Compound	Space group	Functional	Result
magnesium aluminum oxide (MgAl₆O₁₀)	Cm	hybrid DFT (HSE06)	calculated band gap 4.81 eV
C₁₀H₄ClNO₂S₂	Pnma	r²SCAN+rVV10	nearest neighbours (C–H) 1.08 Å; nearest neighbours (C–O) 1.22 Å; nearest neighbours (C–N) 1.33 Å; nearest neighbours (C–C) 1.39 Å; nearest neighbours (N–S) 1.60 Å; nearest neighbours (C–S) 1.67 Å
Sr-Au-Ga compound SrAu₂Ga₅	Immm	DFT (r2SCAN)	mean Bader basin volume (Sr) 19.2 Å³; mean Bader basin volume (Au) 25.7 Å³; mean Bader basin volume (Ga) 17.8 Å³
Co-Ni-Cu compound Co₂NiCu	P4mm	DFT (r2SCAN)	magnetisation 1.15 T; spin polarisation at Fermi level -48 %
Rh-Pt-Sn compound RhPt₆Sn	P4/mmm	DFT (r2SCAN)	volume 15.7 Å³ per atom
cesium calcium copper bromide (CsCaCuBr₄)	P2₁/m	r²SCAN + SOC	valence spin splitting 0.00 meV; valence spin splitting coefficient α 0.00 eV Å; conduction spin splitting 0.00 meV; conduction spin splitting coefficient α 0.00 eV Å
calcium ruthenium carbide (Ca₃RuC₄)	C2/m	DFT (r2SCAN)	elastic constant (C44) 37.2 GPa; elastic constant (C55) 53.9 GPa; elastic constant (C66) 19.0 GPa; elastic constant (C15) -47.7 GPa; elastic constant (C25) 9.7 GPa; elastic constant (C35) 17.7 GPa
BaGa2O4	C2	DFT (r2SCAN)	shear modulus 10.0 GPa; Young's modulus 28.4 GPa; Poisson ratio 0.42; density 4.65 g/cm³; hydrostatic bulk modulus 46.3 GPa; universal anisotropy index 27
RbBePO₄	Pna2₁	hybrid DFT (HSE06)	calculated band gap 7.08 eV
LaSi3	Cmcm	DFT (r2SCAN)	interband ε2 (0.5 eV) 59; interband ε2 (0.75 eV) 37; interband ε2 (1 eV) 34; interband ε2 (1.25 eV) 25; interband ε2 (1.5 eV) 21; interband ε2 (2 eV) 16
Sr-Mg-Ga-Al compound SrMg₂Ga₄Al	R-3m	DFT (r2SCAN)	unscreened plasma energy of free electrons 5.67 eV; least unscreened plasma energy over polarisations 2.79 eV; lowest plasmon 12.49 eV; plasmonic quality −ε1/ε2 at 633 nm 0.59; sunlight absorbed by an opaque piece 25 %; daylight through a 10 nm film 16 %
Sr2Co(PO4)2	P21/c	r²SCAN+U	distance to the next valence band of its spin 0.00 eV; distance to the valence top of the other spin 0.02 eV
Ti-Nb-Pd compound Ti₂NbPd	P4/mmm	DFT (r2SCAN)	formation energy -0.28 eV per atom
lutetium silver sulfide (LuAgS₂)	I4₁/amd	DFT (r2SCAN)	electron density of states mass 0.29 m_e; effective density of conduction states at 300 K 4e+18 per cm³; distance to the next conduction band 0.34 eV; hole mass 0.56 m_e; hole density of states mass 1.7 m_e; effective density of valence states at 300 K 5.8e+19 per cm³
actinium vanadium oxide (AcVO₄)	I4₁/amd	DFT (r2SCAN)	formation energy -3.29 eV per atom
CsNaPtP2	Cmcm	r²SCAN+rVV10	nearest neighbours (P–P) 2.18 Å; nearest neighbours (Pt–P) 2.40 Å; nearest neighbours (Na–Pt) 3.00 Å; nearest neighbours (Cs–P) 3.53 Å